We ran r2SCAN+rVV10 with HSE06 band edges on W(100) (Im-3m) on a CaSO4(010) (Cmcm) substrate (remark: this method failed a lab check: a barrier's change between two metals on one substrate) and found that its Schottky barrier to the conduction band is 2.48 eV and its Schottky barrier to the valence band is 5.74 eV.
We ran r2SCAN+rVV10 with HSE06 band edges on SrV2O6(001) (Pnma) on a Ge(110) (Fd-3m) substrate and found that its valence band discontinuity ΔE_v (positive if higher in the film) is -3.98 eV and its conduction band discontinuity ΔE_c (positive if higher in the film) is -0.447 eV.